| compound | case | theory | remark | hafnium 4f7/2 ionisation energy referred to the adsorbate-free surface's vacuum level after calibration against a single measured line [eV] |
|---|---|---|---|---|
| monoclinic HfO₂(001) hydroxylated to 7.6 bridged OH groups/nm² | Hf atom (in C6H18HfN3; bonded to 3 N, and to 3 O of the surface) of the adsorbed product of the step O-H* + Hf(NMe2)4 → O-Hf(NMe2)3* + HNMe2, coverage 0.95 per nm² | HSE06 ΔSCF on r²SCAN+rVV10 geometries | its lab check passed, but had no case like this; its calibration, in a metal, may not carry over; the product may have lower forms; less sure for a transition metal in a compound | 20.57 |